Simulation summary

| Formula | Space group | System | Method | Remark | Surface energy σ [J m⁻²] |
|---|---|---|---|---|---|
| FePt3Cu2 | Cmmm | (010) surface, 5.8 Å film | DFT-PBEsol | - | 2.31 |
| In₃Pd₄Mg₂ (11-20) | P-3m1, trigonal | 4.5 Å thin film | SevenNet-0 (machine-learned potential) | - | 0.75 |
| ordered V₂Ge₀.₅Si₀.₅N (11-20) | P-6m2, hexagonal | 5.9 Å thin film | r2SCAN+D3(BJ)-ATM+SOC | doubtful: it includes the strain energy of another functional's geometry | 2.29 |
| TaN (110) | I4₁md, tetragonal | 13.3 Å thin film | DFT-HSE06 | - | 3.29 |
| TeO₂ (010) | Fdd2, orthorhombic | 7.9 Å thin film | HSEsol+SOC | doubtful: it includes the strain energy of another functional's geometry | 0.50 |
| Zn₆Se₅Te (10-10) | P31m, trigonal | 18.1 Å thin film | DFT (LDA) | doubtful: it includes the strain energy of another functional's geometry | 0.44 |
| Ti₃WC₄ (100) | I4/mmm, tetragonal | 6.4 Å thin film | HSE12s | doubtful: it includes the strain energy of another functional's geometry | 1.73 |
| CuMgP (10-10) | P-62m, hexagonal | 21.7 Å thin film | PET-OMat-S (machine-learned potential) | - | 1.00 |
| GaScO₃ (001) | C2/c, monoclinic | 7.9 Å thin film | DFT-PBEsol | - | 1.35 |
| In₂NiY (001) | Cmcm, orthorhombic | 14.5 Å thin film | mBEEF | doubtful: it includes the strain energy of another functional's geometry | 1.35 |
| TlNO₂ (10-10) | P3₁21, trigonal | 6.4 Å thin film | DFT-HSE06 | - | 0.06 |
| Cu₂YMg₂Ge₂ (11-20) | R-3m, rhombohedral | 4.2 Å thin film | DFT-PBEsol | - | 1.04 |
| AlIrMnNb (110) | F-43m, cubic | 10.7 Å thin film | DFT-PBEsol | - | 2.53 |
| CuRu₂NbTa₂ (110) | P4mm, tetragonal | 4.3 Å thin film | DFT-r2SCAN | - | 2.26 |
| Ni₂Ru₅ (0001) | R-3m, rhombohedral | 14.8 Å thin film | r2SCAN+SOC | doubtful: it includes the strain energy of another functional's geometry | 2.78 |
| Rh2Si | Pnma | (010) surface, 7.8 Å film | DFT-r2SCAN | - | 2.18 |
| TiSmGe (100) | I4/mmm, tetragonal | 4.0 Å thin film | PET-OMat-S (machine-learned potential) | - | 1.23 |
| FeFr₃F₆ (110) | Fm-3m, cubic | 13.5 Å thin film | DFT-r2SCAN | - | 0.21 |
| Al₇Ti₃ (110) | C2/m, monoclinic | 15.0 Å thin film | r2SCAN+rVV10 | doubtful: it includes the strain energy of another functional's geometry | 2.01 |
| In₂Nb₅ (100) | C2/m, monoclinic | 9.9 Å thin film | MACE-MPA-0 (machine-learned potential) | - | 1.73 |
| Cu₂GeS₂Te (100) | Imm2, orthorhombic | 7.8 Å thin film | DFT-r2SCAN | - | 0.37 |
| HNiOCl | R3m | (010) surface, 4.9 Å film | DFT-r2SCAN | - | 0.54 |
| Pt₂CoW (100) | I4/mmm, tetragonal | 3.8 Å thin film | r2SCAN+rVV10 | doubtful: it includes the strain energy of another functional's geometry | 2.66 |
| Co₂SrSb₂ (101) | I4/mmm, tetragonal | 12.0 Å thin film | HISS | doubtful: it includes the strain energy of another functional's geometry | 0.16 |